Calculated properties

## (11-20)-oriented MnCdTe2 surface (R3m), thickness t = 9.2 Å
DFT (PBE) results
remark: not the ground state
ionization potential: 4.73 eV

## SiGe (P3m1), (11-20) surface, 4.0 Å film, hydrogen-capped
rev-vdW-DF2 results
ionization potential: 5.19 eV

## (100)-oriented ordered Mg0.5Zn0.5O surface (Pmn21), thickness t = 4.9 Å
HSE06@PBE results
ionization potential: 7.13 eV

## (001)-oriented SnGe2O6 surface (C2/c), thickness t = 10.6 Å
DFT (LDA) results
ionization potential: 7.50 eV

## wurtzite InSb (P63mc), (10-10) surface, 4.0 Å film
hybrid DFT (HSE06) results
ionization potential: 5.21 eV
expt.: InSb (F-43m): ionisation energy 4.8 eV (sum of gap and electron affinity)

## alpha-stannous oxide, isolated sheet, 3-layer slab
PBE+D3(BJ) results
ionization potential: 4.31 eV
expt.: SnO (P4/nmm): ionisation energy 4.65 eV (film, p-type, measured in air, photoelectron spectroscopy in air)

## Hf3SSe5 (Cm), isolated sheet, 1 ML
PBE+D3(BJ) results
ionization potential: 5.55 eV

## (100)-oriented ordered Mg0.4Cd0.4Hg0.2Te0.2Se0.8 surface (C2), thickness t = 19.4 Å
DFT (PBEsol) results
remark: doubtful: the cells may differ in a second way, such as a distortion that only some of them made, so their differences needn't come from the stated change
ionization potential: 5.58 eV

## SnHf2S6, neutral Sn antisite on the S site (Sn_S) (next to 2 Hf and 1 Sn) in a sheet, 27-atom host supercell
DFT (PBEsol) results
remark: doubtful: the k-points may have missed a band edge, or a crossing of bands
ionization potential: 5.51 eV

## MgZn4S5 (I-4), (100) surface, 8.6 Å film
r2SCAN+rVV10 results
ionization potential: 6.26 eV

## SiSn (Amm2), (010) surface, 16.9 Å film, hydrogen-capped
HSE06@PBE results
ionization potential: 4.77 eV

## ordered W0.5Mo0.5Te2 (Cm), isolated sheet, 3-layer slab
rev-vdW-DF2 results
remark: doubtful
ionization potential: 4.71 eV